DFT results

HSE06 (partly with r2SCAN force constants) + T-matrix predicts that a tellurium-for-carbon substitution in β-carborundum (charge state +2) (remark: not checked against measurements; the defect's scattering is probably a little low; a charged defect's resonance can depend on the cell's size) has a ν_res, lowest resonant scattering frequency of phonons, sharp or broad, from phase shifts of 4.1 THz.

ωB97M-V/SMD//B3LYP-D4 gives the aqueous cleavage of the Si-P bond of SiH2(OH)-PH2 (a cluster model of phosphorus-doped silicon) by HF with H3O⁺ (3 additional explicit water molecules, 1 M preassociated etchant, associative pathway) (remark: this method missed its lab check; the change with temperature is unreliable) an activation free energy at 80 °C (largest rise from the reactants or any earlier minimum) of 62.5 kJ mol⁻¹ and a log10(k_Eyring/s⁻¹) per bond at 80 °C with 1 mol/L pre-associated etchant of 3.6.

HSE06 ΔSCF on r2SCAN+rVV10 geometries predicts that an O atom (in C4H10InO3; bonded to O and C) of the adsorbed product of the step O-InEt2* + O3 → O-InEt(OOOEt)* (earlier: InEt3 binds at O-H and loses Et as C2H6) on α-cristobalite SiO2(101) with 4.9 single silanols per nm² (coverage 0.61 per nm²) (remark: not checked against measurements; the product may have lower forms) has an O 1s binding energy shift relative to O bonded to O in gas-phase O3 of -2.30 eV.

BEEF-vdW on rev-vdW-DF2 geometries gives an ordered monolayer of the sulfonic acid C8H18O3S (R-SO3H → RSO3* + H*, R = octyl, H* on a surface anion) on pristine (110) surface of rutile GeO2 (coverage 4.2 molecules nm⁻², 3 per surface cell) (remark: this kind of calculation missed its lab check; sensitive to the slab's thickness; such changes were mostly too negative; not every molecule is bonded to the surface) a WF shift vs. uncoated substrate (flat-band vacuum-level step) of -1.63 eV.

r2SCAN gives V_O + H near the Al2O3/In0.5Ga0.5As(001) interface with cation termination (0.1 Å inside In0.5Ga0.5As from interface 1, the cation-terminated top In0.5Ga0.5As (001) surface capped by Al2O3) (remark: one site in one model; one charge is only metastable; the passivant doesn't stay bonded at the defect; the same calculation in HSE06 missed its lab check) an Et − Ev (+1/0), In0.5Ga0.5As of 1.01 eV, an Et − Ev (+1/-1), In0.5Ga0.5As of 0.90 eV and an Et − Ev (0/-1), In0.5Ga0.5As of 0.79 eV.

RPBE//rev-vdW-DF2 predicts that the CH3O adsorbate on ruthenium (10-15) with ethylbenzene preadsorbed at an areal density of 1.8 nm⁻² (1.69 nm² cell, PhEt: ethylbenzene) (remark: the same calculation in rev-vdW-DF2 missed its lab check on clean surfaces; the clean surface's cell may differ in width) has a ΔΔE_ads vs. clean surface (positive = weaker binding) of 0.31 eV.

r2SCAN-D4//ωB97X-D3(BJ) gives Ni(CH2CHCH2)Cp + SiH(CH3)3 → NiHCp + Si(CH2CHCH2)(CH3)3 (ligand exchange, gas phase) (remark: not checked against measurements) an enthalpy of reaction at 298 K of 131.2 kJ mol⁻¹.

r2SCAN predicts that an ordered alloy with Cr substituting for 1 of 16 Mo atoms in molybdenum (Mo) (space group Im-3m) (neutral Mo15Cr supercell, space group Pm-3m, uniaxial tension along [100], transverse stresses relaxed) (remark: run without spin, though a magnetic state lies lower at the highest stress) has a stored elastic energy at 12.5% elongation of 224.6 meV/atom, a stored elastic energy at 13.8% elongation of 258.4 meV/atom and a stored elastic energy at 15% elongation of 290.9 meV/atom.

PBEsol on HSE06 geometries predicts that a barium-for-hafnium substitution adjacent to a niobium-for-hafnium substitution in m-hafnium(IV) oxide (charge -2, spin 1/2, about C1 symmetry, nucleus: Hf with 7 O at 2.05 to 2.25 Å, 3.49 Å from the atom with the most spin) (remark: hardly checked against measurements for such a metal; the isotropic part lacks core polarization) has an A_iso(¹⁷⁷Hf) of 7.29 MHz and a ¹⁷⁷Hf dipolar HFC A_dip (A∥ = A_iso + 2A_dip) of 0.27 MHz.

LC-ωPBE-D3(BJ)/SMD//B3LYP-D4 gives the aqueous reaction in which H2O2 combined with HCl oxidizes the silicon–silicon bond of SiHF2-SiH3 (a molecular model of silicon) (3 additional explicit water molecules, 1 M preassociated etchant, stepwise oxidation) (remark: this method missed its lab check) a ΔG of the reactant complex vs. separated reactants (25 °C) of 22.0 kJ mol⁻¹, a ΔGIM relative to the sum of the isolated reactants (adduct intermediate, T = 25 °C) of 47.9 kJ mol⁻¹, a Gibbs energy of the second transition state relative to the separated reactants (2 Si-O bonds form, Si-Si breaks, O-O breaks and H transfer, 25 °C) of 93.0 kJ/mol and a ΔGPC relative to isolated reactants (T = 25 °C) of -527.4 kJ mol⁻¹.

optB88-vdW//rev-vdW-DF2 gives the reaction CH3C(CH)NC(CH2)NC(CH2)CH3* → CH3C(CH)NC(CH2)NC(CH2)CH2* + H* on Al/Cu-terminated η2-CuAl(001) (axes b < c < a) (remark: not checked against measurements) a ΔE_rxn (species adsorbed separately) of 0.48 eV.

dielectric-dependent r2SCAN hybrid on r2SCAN geometries gives silver interstitial at the Te-core 30-degree Shockley partial in cadmium(II) telluride (CdTe) (space group F-43m) (Burgers vector 1/6⟨112⟩, line direction ⟨110⟩, glide plane (111), lowest-energy core found, one defect per 18.5 Å of line) (remark: the same calculation in r2SCAN missed its lab check in Si; includes the potential of a charged line, which depends on the cell) a binding energy to the dislocation in charge state +1 (positive = attractive) of 1.19 eV.